We ran SevenNet-l3i5 (machine-learned potential) on Ca3PbH2 (space group Cmcm) and found that its compression modulus is 33 GPa.
We ran SevenNet-0 (machine-learned potential) on Rb2TeO4 (space group No. 139) and found that its compression modulus is 41 GPa.